DFT results

r²SCAN predicts that MgPdGa in I4mm has a cell parameter a of 3.268 angstrom, a c-axis length of 8.899 angstrom, a calculated density of 7.002 g/cm³, a nearest-neighbor distance averaged over all atoms of 2.686 angstrom and a minimum atomic pair distance r_min of 2.641 angstrom.
r²SCAN gives the (001) CaNi4Si2 surface in #136 (d_slab = 5.4 Å) a workfunction of 3.86 eV.
mBEEF gives a neutral H interstitial in Cu4Al3 in R-3 (28-atom cell, Al-rich) (remark: doubtful: it includes the strain energy of another functional's geometry) an E_f of 1.39 eV.
r²SCAN predicts that the (11-20) BaMgPdAl surface in #160 (d_slab = 8.9 Å) has a nearest-neighbor distance averaged over all atoms of 2.775 angstrom, a z_max − z_min of the slab's atomic positions of 7.519 angstrom and a minimum atomic pair distance r_min of 2.486 angstrom.